According to HSE06 on r2SCAN geometries, a Ga atom (bonded to 5 O; 2.52 Å from the defect) at interstitial H (charge +1; as a hydroxyl; nearest metals Ga at 2.5 Å, Zn at 2.7 Å, Zn at 2.7 Å, In at 2.8 Å and Zn at 2.8 Å) in melt-quenched amorphous InGaZnO₄ (quench rate 3 K/ps) (remark: such values missed their lab check; a learned potential made the glass) has a quadrupole coupling C_Q of ⁷¹Ga of 27.0 MHz.
At the DFT (LDA) level, rutile TiO₂ ((101) film at +1% biaxial strain, space group P21/c, the ideal rutile cell's axes, single domain at 0 K and fixed strain) (remark: the same calculation in r2SCAN+rVV10 missed its lab check; undoped rutile TiO2 comes out much too soft) shows a mean static permittivity of 425, a static permittivity normal to the film of 404, a static permittivity along a of 314, a static permittivity along b of 319 and a static permittivity along c of 640.
According to r2SCAN-D4//ωB97X-D3(BJ), the gas-phase DEA pathway of MnI(CO)₅ with MnI(CO)₄⁻ as the ionic fragment and CO as the neutral fragment (remark: not checked against measurements) has a thermochemical threshold energy at 0 K of -1.31 eV.
At the ωB97M-V/SMD//B3LYP-D4 level, the second intermediate in the aqueous cleavage of the Si-O bond of Si(OH)2-O in the ring Si(OH)2O(Si(OH)2O) (a cluster model of strained SiO2) by H3PO4 (3 further explicit waters, etchant at 1 mol/L, associative path; at this point: adduct) shows a Si-O Wiberg bond order (bond to the leaving group) of 0.49, an intrinsic atomic orbital charge on the central Si of 1.88 e and an intrinsic atomic orbital charge on the leaving O of -1.03 e.
According to PBE0-D3(BJ), gaseous SiMe3(NHEt) has a Si-C distance (centre to ligand) of 1.877 Å, a Si-N distance (centre to ligand) of 1.725 Å, an intrinsic atomic orbital charge on the central Si of 1.30 e and a Bader charge on the central Si of 2.94 e.
According to ωB97X-D3(BJ), gaseous Sb(CF3)3⁻ (doublet, anion of: tris(trifluoromethyl)antimony) has a shortest Sb-C distance (center to ligand) of 2.220 Å, a longest Sb-C distance (center to ligand) of 2.355 Å, a smallest C-Sb-C angle of 84 degrees and a largest C-Sb-C angle of 142 degrees.
According to DFT (r2SCAN), a Ga atom (bonded to 4 O; 3.28 Å from the defect) at an O vacancy (charge 0; the missing O was bonded to 1 In and 2 Ga; nearest metals In at 1.1 Å, Ga at 1.5 Å, Ga at 3.2 Å, Ga at 3.3 Å and Ga at 3.4 Å) in amorphous phase of In-Ga-Zn-O with 1:4:1 cation stoichiometry (remark: such values missed their lab check; a learned potential made the glass; includes a lasting rearrangement of the glass) has a quadrupole coupling C_Q of ⁷¹Ga of -15.4 MHz and a field-gradient asymmetry η of 0.79.
At the PBEsol ΔSCF on r2SCAN+rVV10 geometries level, a C atom (bonded to 3 H and C; 0.9 Å above the adsorbate-free surface's top heavy atom) of intact adsorbed iPrOH on dried amorphous SiO2, with strained, exposed Si and 1.4 free OH per nm² (coverage 0.69 per nm²) (remark: not checked against measurements; one small patch, and a learned potential made the glass; the surface is metastable, as it has a lower form; at best metastable, as a reacted form is lower) shows a core-level C 1s binding-energy shift (relative to C bonded to 3 H and C in gaseous iPrOH) of 0.60 eV.
According to harmonic transition-state theory on RPBE//rev-vdW-DF2, the dissociation step SiFN(CH₃)₂(a) → N(CH₃)₂(a) + SiF(a) on the Si-terminated (101̄1) slab of hexagonal MoSi₂ (remark: no saddle was found on the path) has a log10 of the forward rate constant in s⁻¹ (200 °C) of 9.4, a log10 of the forward rate constant in s⁻¹ (300 °C) of 10.3, a log10 of the forward rate constant in s⁻¹ (400 °C) of 10.9 and a log10 of the backward rate constant in s⁻¹ (300 °C, per site at unit coverages) of 8.8.
According to optB88-vdW//rev-vdW-DF2, *HCN → *CN + *H on C54-TiSi₂(111) (Si-terminated) (remark: the same calculation in rev-vdW-DF2 missed its lab check) has an activation barrier from the adsorbed reactant of 1.45 eV and an energy of the transition state relative to the gas-phase reactant of -0.23 eV.
According to RPBE//r2SCAN+rVV10, the etch step (*Si)(*SiH)SiF2 → the surface without it + SiF2(g) (SiF2 leaving; once the site has reacted with 1 HF) on Si(110):H (1 H per top Si) (1.25 nm² cell) (remark: r2SCAN+rVV10 missed its lab check on desorption) has a reaction energy (to the separated products) of 0.76 eV and a desorption energy of the gaseous product of -0.23 eV.
At the r2SCAN-D4//ωB97X-D3(BJ) level, gas-phase PdOCl fragmenting into PdO and atomic chlorine (remark: not checked against measurements) shows a bond dissociation energy at 0 K of 3.51 eV.
According to r2SCAN+rVV10, the reaction Si2H6 → SiH2(SiH3)* + H* on a-Al₂O₃ with a surface OH coverage of 7.2 per nm² (1.11 nm² cell) (remark: a product has no bond to the surface, and might desorb; one patch of a glass that a learned potential made; the slab has a lower form) has a length of the new Si-O bond in the product of 1.67 Å and a length of the new H-Al bond in the product of 1.60 Å.
At the r2SCAN-D4//ωB97X-D3(BJ) level, gas-phase SnClBr fragmenting into SnBr and atomic chlorine (remark: not checked against measurements) shows a bond dissociation energy at 0 K of 3.93 eV.
According to optB88-vdW//rev-vdW-DF2, the Al₃Ti (103) surface [No. 139] (outer planes as cut: Al/Ti/Al/Al at depths of 0.0/0.6/1.1/1.7 Å, axes: 3.8 × 3.8 × 8.6 Å) (remark: not checked against measurements) has a surface energy (at mid-range chemical potentials) of 2.23 J/m².
According to r2SCAN molecular dynamics, one impact of a neutral 6.8 eV Xe atom on bare Pt(111) (incident at 30° from the normal, on a line that passes 1.76 Å from Pt at the top and 1.02 Å from Pt at the top, slab at 0 K, depths below the host's highest atom, negative above it) (remark: one trajectory, not a mean) has a kinetic energy of the projectile (at 1.3 fs) of 6.85 eV, a kinetic energy of the projectile (at 24 fs) of 6.90 eV, a kinetic energy of the projectile (at 44.4 fs) of 6.92 eV, a kinetic energy of the projectile (at 64.9 fs) of 6.66 eV, a kinetic energy of the projectile (at 86.5 fs) of 4.95 eV and a kinetic energy of the projectile (at 96.5 fs) of 3.85 eV.
According to ωB97M(2)//PBE0-D3(BJ), the gas-phase reaction Si(vinyl)Cl3 → SiHCl3 + C2H2 (remark: not checked against measurements) has a reaction enthalpy at 298 K of 187.6 kJ/mol.
According to LDA on PBEsol geometries, randomly placed Au atoms on Al sites in Al₂Au [No. 225] (5.8 per 100 lattice sites, or 9% of the Al sites) has a density of states at the Fermi level of 0.32 states/(eV atom).
At the DFT-PBEsol level, layered hexagonal (held flat) Al0.75Sc0.25N with B on 8.33% of the cation sites (clamped to the wurtzite phase's (0001) plane at 0% biaxial strain, one quasi-random Al32Sc12B4N48 cell) (remark: not checked against measurements) shows an energy relative to the wurtzite film of 173.5 meV per formula unit.
According to r2SCAN+rVV10, polar orthorhombic (Pca21) Hf0.5Zr0.5O2 with Ca on 6.25% of the cation sites and W on 6.25% of the cation sites (stress-free, one quasi-random Hf14Zr14Ca2W2O64 cell, uniform polarization reversal through the tetragonal structure) (remark: this method missed its lab check; real films switch at far lower fields) has an intrinsic coercive field from the path's steepest slope (forward) of 8.9 MV/cm and an intrinsic coercive field from the path's steepest slope (backward) of 9.6 MV/cm.
According to optB88-vdW//rev-vdW-DF2, the reaction SiHBr* → SiH* + Br* on Si-terminated ZrSi2(021) (axes c < a < b) (remark: the same calculation in rev-vdW-DF2 missed its lab check) has an activation barrier from the adsorbed reactant of 0.25 eV.
According to rev-vdW-DF2//r2SCAN+rVV10, a full inhibitor layer of methanesulfonic acid (bound by MeSO3H → CH3SO3* + ½ H2) on pristine Cu(111) (1.48 nm² cell, 5.4 molecules per nm²) (remark: r2SCAN+rVV10 missed its lab check on layers' densities and losses) has a mean reaction energy per molecule of -0.82 eV and a reaction energy of putting back the most weakly held molecule of -0.65 eV.
According to HSE06 on r2SCAN geometries, an O atom (bonded to 2 In and 1 Ga; 3.87 Å from the defect) at interstitial H (charge +1; as a hydroxyl; nearest metals Zn at 2.4 Å, Zn at 2.5 Å, In at 2.5 Å, Zn at 2.5 Å and Ga at 2.6 Å) in amorphous phase of In-Ga-Zn-O with 5:1:6 cation stoichiometry (remark: such values missed their lab check; a learned potential made the glass) has a quadrupole coupling C_Q of ¹⁷O of 4.81 MHz.
At the PBE0-D3(BJ)//ωB97X-D3(BJ) level, the ligand redistribution TaCl₅(g) + AlH(CH₃)₂(g) → TaHCl₄(g) + Al(CH₃)₂Cl(g) (remark: not checked against measurements) shows a reaction enthalpy at 298 K of -51.2 kJ/mol.